Computed values

Q: What does HISS give for Pd on Ga's site in wurtzite GaN (P63mc) (net spin 2 μB at charge +1 and 3 μB at charge 0) (remark: such values missed their lab check)?
A: The relaxation energy (charge +1, from the geometry of charge 0) is 0.51 eV, the Huang Rhys factor (charge +1, from the geometry of charge 0) is 9.8, the effective phonon energy (charge +1, along the +1/0 configuration coordinate) is 44 meV, the relaxation energy (charge 0, from the geometry of charge +1) is 0.57 eV, the Huang Rhys factor (charge 0, from the geometry of charge +1) is 11 and the effective phonon energy (charge 0, along the +1/0 configuration coordinate) is 45 meV.